compound	system	theory	remark	result
gas-phase reaction AlH2(vinyl) → AlH3 + C2H2	-	ωB97M-V//PBE0-D3(BJ)	not checked against measurements; the saddle lies below the separated products	activation enthalpy at 298 K (one step) 182.5 kJ/mol; Gibbs energy of activation at 298 K and 1 bar (one step) 185 kJ/mol; Gibbs energy of activation at 500 K and 1 bar (one step) 186 kJ/mol; Gibbs energy of activation at 700 K and 1 bar (one step) 187 kJ/mol
gas-phase ligand exchange Cu(iPr-amd) + SiH2Cl2 → CuCl + SiH2ClN(C(CH3)(NCH(CH3)2))(CH(CH3)2)	iPr-amd: N,N'-diisopropylacetamidinate	PW6B95-D3(BJ)//ωB97X-D3(BJ)	not checked against measurements; a lower saddle may exist	activation enthalpy at 298 K (from separated reactants, singlet path) -46.9 kJ/mol
the gas-phase reaction SiEt4 + HF → SiEt3F + C2H6	-	ωB97M-V//PBE0-D3(BJ)	not checked against measurements; the barrier from the reactants' complex may be much higher	activation enthalpy at 298 K (one step, from separated reactants) 143.5 kJ/mol; Gibbs energy of activation at 298 K and 1 bar (one step, from separated reactants) 186 kJ/mol; Gibbs energy of activation at 500 K and 1 bar (one step, from separated reactants) 214 kJ/mol; Gibbs energy of activation at 700 K and 1 bar (one step, from separated reactants) 242 kJ/mol
TiF<sub>4</sub> + SiH<sub>2</sub>Cl<sub>2</sub> → Ti(SiHCl<sub>2</sub>)F<sub>3</sub> + HF (silylation, gas phase)	-	ωB97M-V//ωB97X-D3(BJ)	not checked against measurements	activation enthalpy at 298 K (from separated reactants, singlet path) 219.2 kJ/mol
gas-phase reaction Rh(cod)Cp → Rh(cyclo[CH2CH2CHCHCH2CHCHCH]) + CpH	cod: 1,5-cyclooctadiene	r2SCAN-D4//PBE0-D3(BJ)	the same calculation in ωB97M-V missed its lab check on main-group barriers; the saddle lies below the separated products	activation enthalpy at 298 K (one step) 309.7 kJ/mol
gas-phase reaction Zn(C2H5)F → ZnHF + C2H4	-	ωB97M-V//PBE0-D3(BJ)	this method missed its lab check on main-group barriers	activation enthalpy at 298 K (one step) 228.7 kJ/mol
gas-phase reaction InMe3 + H2S → InMe2(SH) + CH4	-	ωB97M-V//PBE0-D3(BJ)	not checked against measurements; the barrier from the reactants' complex may be much higher	activation enthalpy at 298 K (one step, from separated reactants) 42.9 kJ/mol; Gibbs energy of activation at 298 K and 1 bar (one step, from separated reactants) 87 kJ/mol; Gibbs energy of activation at 500 K and 1 bar (one step, from separated reactants) 117 kJ/mol; Gibbs energy of activation at 700 K and 1 bar (one step, from separated reactants) 147 kJ/mol
Al(CH<sub>3</sub>)<sub>2</sub>Cl + SiH<sub>2</sub>Cl<sub>2</sub> → Al(CH<sub>3</sub>)Cl<sub>2</sub> + SiH<sub>2</sub>ClCH<sub>3</sub> (gas-phase ligand exchange)	-	CCSD(T)//ωB97X-D3(BJ)	not checked against measurements	activation enthalpy at 298 K (from separated reactants, singlet path) 80.5 kJ/mol
gas-phase reaction BiH2(NMe2) → BiH3 + MeN=CH2	-	PBE0-D3(BJ)	not checked against measurements	activation enthalpy at 298 K (one step) 256.6 kJ/mol; activation entropy at 298 K and 1 bar (one step) 0 J/(mol K)
SiH(CH<sub>3</sub>)<sub>3</sub> + Zn(C<sub>2</sub>H<sub>5</sub>)<sub>2</sub> → SiH(CH<sub>2</sub>CH<sub>3</sub>)(CH<sub>3</sub>)<sub>2</sub> + Zn(C<sub>2</sub>H<sub>5</sub>)(CH<sub>3</sub>) (gas-phase ligand exchange)	-	PW6B95-D3(BJ)//ωB97X-D3(BJ)	not checked against measurements	activation enthalpy at 298 K (from separated reactants, singlet path) 179.4 kJ/mol
Ga(C<sub>2</sub>H<sub>5</sub>)<sub>3</sub> + Si<sub>2</sub>H<sub>6</sub> → Ga(C<sub>2</sub>H<sub>5</sub>)<sub>2</sub>(SiH<sub>3</sub>) + SiH<sub>3</sub>CH<sub>2</sub>CH<sub>3</sub> (silylation, gas phase)	-	ωB97M-V//ωB97X-D3(BJ)	not checked against measurements	activation enthalpy at 298 K (from separated reactants, singlet path) 125.0 kJ/mol
the gas-phase reaction Zr(CH3)2Cp2 → Zr(CH2)Cp2 + CH4	-	r2SCAN+rVV10//PBE0-D3(BJ)	the same calculation in ωB97M-V missed its lab check on main-group barriers; the saddle lies below the separated products	activation enthalpy at 298 K (one step) 149.5 kJ/mol